DFT results

| formula | method | remark | dissociation energy D_0 [eV] |
|---|---|---|---|
| gas-phase dissociation GeCl3(OSiMe3)⁺ → GeCl2(OSiMe3) + Cl⁺ | ωB97M-V//ωB97X-D3(BJ) | not checked against measurements | 7.43 |